Simulation summary

compound; case; method; remark; +1/-1 CTL with respect to the VBM of Si [eV]
(V_O + Cl) complex near the interface of a HfO2/SiO2 stack on a Si(001) substrate; depth 0.1 Å into a-SiO2 above interface 1, the upper Si(001) face; hybrid DFT (HSE06); "one site in one model; one charge is only metastable; the passivant doesn't stay bonded at the defect; its depth differs with its charge; this method missed its lab check"; -0.58